First-principles data

- SrAl2SnO6 (P-3m1): vdW-DF3-opt2 calculated VBM–CBM gap 0.97 eV
- Ca2Pt4AgSb3 (P-4m2): hybrid DFT (HSE06) calculated VBM–CBM gap 0.00 eV
- PbHg2SeTe2 (I4/mmm): HISS calculated VBM–CBM gap 0.00 eV
- pyrite-type PbO2, +2% axial strain in the [111] direction: Hartree-Fock calculated VBM–CBM gap 6.72 eV; vs experimental value: unstrained PbO2 (β, P42/mnm): optical gap = 1.7 eV
- ordered Rb0.5K0.5HI2 (I422): DFT-PBEsol calculated VBM–CBM gap 3.79 eV
- B4BiAsSb2 (Amm2), (001) in-plane biaxial strain of -1.6%: hybrid DFT (HSE06) calculated VBM–CBM gap 0.91 eV
- K2TeBrCl5 (I4mm), -1.2% axial strain in the [100] direction: evGW0@r²SCAN calculated VBM–CBM gap 4.14 eV
- Fe4C2AsSe (P-6m2): r²SCAN+rVV10 calculated VBM–CBM gap 0.00 eV
- MgSnF6 (P4/mmm), P4/mmm ordering, 33% unlike pairs: DFT (r2SCAN) (remark: doubtful) calculated VBM–CBM gap 0.00 eV
- ScTi2CrO6 (R3): hybrid DFT (HSE06) (remark: doubtful) calculated VBM–CBM gap 1.63 eV
- Ti3Co2NiSi3 (Cm): DFT-PBEsol calculated VBM–CBM gap 0.00 eV
- MoAu3Te4 (P-43m), same cell size and shape as MoCu3Te4: hybrid DFT (HSE06) calculated VBM–CBM gap 0.00 eV
- BaLuCuS2Te (Cmcm): N12 calculated VBM–CBM gap 0.68 eV
- TlNa4Cl5 (Immm): hybrid DFT (HSE06) calculated VBM–CBM gap 4.01 eV
- Hg2TeS (P1): GW (G₀W₀@r²SCAN) calculated VBM–CBM gap 1.30 eV
- C6H8Cl2N2Ni (P2/c): DFT (LDA) calculated VBM–CBM gap 0.58 eV